Computed values

PdSnS4 (C2/m) by LDA => minimum optical phonon frequency ω_min at the Γ point (imaginary modes negative) 105.5 cm-1
CaAuSb (P6_3mc), ε_[1-100] = -1.2%, uniaxial by PET-OMat-S (machine-learned potential) (remark: without LO-TO splitting) => maximum zone-center phonon frequency (no LO-TO splitting) 190 cm-1
TiCuCoAl (F-43m) by HSE06 (remark: doubtful: a missing or small moment may come from starting with too little spin, or none) => minimum optical phonon frequency ω_min at the Γ point (imaginary modes negative) 100.8 cm-1
Ba3MgC4N8 (R-3m) by WC (remark: doubtful: it includes the strain energy of another functional's geometry) => E_form -0.70 eV per atom
Rh2PtCuAl4 (R-3m) by optB88-vdW => atomic volume 14.0 Å^3/atom
ordered Zr0.5Ti0.5Te2 (P2/m) by LDA (remark: without LO-TO splitting) => maximum zone-center phonon frequency (no LO-TO splitting) 255 cm-1
Mg2TiPb (C2/m) by r2SCAN => atomic volume 20.5 Å^3/atom
Y2InS (R-3m), on the lattice of Sc2InS by HSE06 => density of states within about 0.2 eV of the Fermi energy 0.384 states/eV per atom